W(CO) surface species on an WSi₂(112) slab (tetragonal, Si-terminated) by rev-vdW-DF2 => shortest W-Si distance (adsorbate W, surface Si) 2.46 Å, shortest W_ads–W_surf distance 3.22 Å, length of the W–C bond in the adsorbed state 2.02 Å, length of the C–O bond in the adsorbed state 1.16 Å